crystal; symmetry; method; remark; heat of formation [eV per atom]
CoPtNi2; C2/m; PET-OMat-S (machine-learned potential); -; -0.04
Ag₃In₄; Amm2, no. 38; MS2; doubtful: it includes the strain energy of another functional's geometry; -0.01